DFT results

compound & space group & case & method & result \\
\hline
As4BeGe2Zn & I-42m & B dopant on a Be site (BBe) & the study of a defect (r2SCAN, against HSE06's band edges) & defect's formation energy in mid-gap, under the growth that favours it 0.55 eV \\
ordered Ga0.75Al0.25P & I-42m & vanadium dopant on a Ga site & the study of a defect (r2SCAN, against HSE06's band edges) & defect's formation energy in mid-gap, under the growth that favours it 1.46 eV; defect's formation energy in mid-gap on its cheapest site, under the growth that favours it 1.45 eV \\
Ag2In2S5Zn & Cm & Li dopant on a Zn site (LiZn) & the study of a defect (r2SCAN, against HSE06's band edges) & defect's formation energy in mid-gap, under the growth that favours it 0.05 eV \\
MoO6Y2 & C2/c & interstitial Cu (Cu_i) & the study of a defect (r2SCAN, against HSE06's band edges) & defect's formation energy in mid-gap, under the growth that favours it 1.57 eV; interstitial's formation energy in mid-gap, from its element 1.57 eV \\
Ag2CdSSe3Si & Cm & As dopant on a Se site (AsSe) & the study of a defect (r2SCAN+rVV10, against HSE06's band edges) & defect's formation energy in mid-gap, under the growth that favours it 0.91 eV \\
Ba2BiErO6 & C2/m & Rh dopant on a Bi site (RhBi) & the study of a defect (r2SCAN, against HSE06's band edges) & defect's formation energy in mid-gap, under the growth that favours it 0.40 eV \\
Hf2N2O & P1 & interstitial C (C_i) & the study of a defect (r2SCAN, against HSE06's band edges) & defect's formation energy in mid-gap, under the growth that favours it 2.50 eV; interstitial's formation energy in mid-gap, from its element 2.50 eV \\
PtS2 & P-3m1 & interstitial Co & the study of a defect (r2SCAN+rVV10, against HSE06's band edges) & defect's formation energy in mid-gap, under the growth that favours it 1.57 eV; interstitial's formation energy in mid-gap, from its element 0.65 eV \\
Al3LaO6 & C2/c & interstitial Na (Na_i) & the study of a defect (r2SCAN, against HSE06's band edges, with one trapped carrier's self-interaction removed) & defect's formation energy in mid-gap, under the growth that favours it -0.49 eV; mid-gap cost of interstitial Na from its element -0.75 eV \\
stannic sulfide (SnS2) & Fd-3m & interstitial Co (Co_i) & the study of a defect (r2SCAN, against HSE06's band edges) & defect's formation energy in mid-gap, under the growth that favours it -0.64 eV; interstitial's formation energy in mid-gap, from its element -1.27 eV \\
Cu2MgSSe3Si & Cm & P dopant on a Se site (PSe) & the study of a defect (r2SCAN, against HSE06's band edges) & defect's formation energy in mid-gap, under the growth that favours it 0.78 eV \\
C6H4B2N2SeCl6 & C2/c & Sb dopant on a Se site (SbSe) & the study of a defect (r2SCAN+rVV10, against HSE06's band edges) & defect's formation energy in mid-gap, under the growth that favours it 2.42 eV \\
zincblende indium monophosphide & - & Sn dopant on a P site (SnP) & the study of a defect (r2SCAN+rVV10, against HSE06's band edges) & defect's formation energy in mid-gap, under the growth that favours it 1.38 eV \\
ordered Hf0.25Zr0.75O2 & I-42m & interstitial Ga (Ga_i) & the study of a defect (r2SCAN, against HSE06's band edges) & defect's formation energy in mid-gap, under the growth that favours it 1.69 eV; interstitial's formation energy in mid-gap, from its element 1.69 eV \\
rock-salt ZnO & Fm-3m & interstitial Al & the study of a defect (r2SCAN, against HSE06's band edges) & defect's formation energy in mid-gap, under the growth that favours it 2.08 eV; interstitial's formation energy in mid-gap, from its element -1.93 eV \\
GeSc2Te4 & C2/m & Be dopant on a Sc site (BeSc) & the study of a defect (r2SCAN+rVV10, against HSE06's band edges) & defect's formation energy in mid-gap, under the growth that favours it 0.47 eV \\
ordered Ga0.25Al1.75O3 & R-3 & interstitial Mg (Mg_i) & the study of a defect (r2SCAN, against HSE06's band edges, with one trapped carrier's self-interaction removed) & defect's formation energy in mid-gap, under the growth that favours it 4.20 eV; interstitial's formation energy in mid-gap, from its element 1.17 eV \\
Ag2BeSiS4 & I-4 & interstitial N & the study of a defect (r2SCAN, against HSE06's band edges) & defect's formation energy in mid-gap, under the growth that favours it 3.15 eV; interstitial's formation energy in mid-gap, from its element 2.12 eV \\
MoO6Sr3 & R-3 & O vacancy (VO) & the study of a defect (r2SCAN, against HSE06's band edges, with one trapped carrier's self-interaction removed) & defect's formation energy in mid-gap, under the growth that favours it -0.92 eV \\
SSeSi & P21/c & B dopant on a Si site (BSi) & the study of a defect (r2SCAN+rVV10, against HSE06's band edges) & defect's formation energy in mid-gap, under the growth that favours it 0.44 eV \\
AgPS & Pnma & interstitial Cl (Cl_i) & the study of a defect (r2SCAN, against HSE06's band edges) & defect's formation energy in mid-gap, under the growth that favours it 2.09 eV; interstitial's formation energy in mid-gap, from its element 0.73 eV \\
triclinic CaO5Si2 & - & interstitial Na (Na_i) & the study of a defect (r2SCAN, against HSE06's band edges, with one trapped carrier's self-interaction removed) & defect's formation energy in mid-gap, under the growth that favours it 2.64 eV; interstitial's formation energy in mid-gap, from its element 1.69 eV \\
ordered Ge0.75Si0.25 & P-4m2 & Ir dopant on a Si site (IrSi) & the study of a defect (r2SCAN, against HSE06's band edges) & defect's formation energy in mid-gap, under the growth that favours it 2.48 eV; defect's formation energy in mid-gap on its cheapest site, under the growth that favours it 2.48 eV \\
CdMgSe4Zn2 & I-42m & interstitial Cu (Cu_i) & the study of a defect (r2SCAN+rVV10, against HSE06's band edges) & defect's formation energy in mid-gap, under the growth that favours it 0.97 eV; interstitial's formation energy in mid-gap, from its element 0.97 eV \\